Calculated properties

thermal ALD of MoSi2 on Mo/Si-terminated tetragonal MoSi2(110) from MoH2Cp2, then Si3H8 (doses: 10 Pa for 2 s then 100 Pa for 10 s, with 5 s purges) was studied in a mean-field microkinetic model on rev-vdW-DF2 (worse than guessing on published processes) (remark: this model missed its lab check; the precursor already loosens a ligand as it lands; the model has no sink for the precursor's carbon, so any that stays limits growth; no growth of MoSi2, with solid C favoured; that may be false, as this functional puts deposition too far uphill), where its net Mo deposition per ALD cycle at 200 °C equals 0.00 atoms/nm², its net Si deposition per ALD cycle at 200 °C equals 0.00 atoms/nm², its net Mo deposition per ALD cycle at 300 °C equals 0.00 atoms/nm², its net Si deposition per ALD cycle at 300 °C equals 0.00 atoms/nm², its net Mo deposition per ALD cycle at 400 °C equals 0.00 atoms/nm² and its net Si deposition per ALD cycle at 400 °C equals 0.00 atoms/nm².